{"formula": "NbGa₃(101) (I4/mmm) on Nb₃Si₂(111) (P4/mbm)", "xc": "r2SCAN+rVV10", "work of separation per unit area [J/m2]": 3.83, "shortest interatomic distance across the interface [Å]": 2.35, "Φ(NbGa₃) − Φ(Nb₃Si₂) [eV]": 0.40}
{"formula": "PdAs₂(100) (Pa-3) on Ir₃Si₄(100) (Pnma)", "xc": "r2SCAN+rVV10", "work of separation per unit area [J/m2]": 2.35, "shortest interatomic distance across the interface [Å]": 2.42, "Φ(PdAs₂) − Φ(Ir₃Si₄) [eV]": 0.37}
{"formula": "HgF₂(111) (Fm-3m) on GaSe(0001) (P-6m2)", "xc": "r2SCAN+rVV10", "work of separation per unit area [J/m2]": 0.50, "shortest interatomic distance across the interface [Å]": 3.19, "interface dipole [eV]": 1.32}
{"formula": "Ca₂GeO₄(010) (Pnma) on ZnS(110) (F-43m)", "xc": "r2SCAN+rVV10", "work of separation per unit area [J/m2]": 1.13, "shortest interatomic distance across the interface [Å]": 1.96, "interface dipole [eV]": -1.80}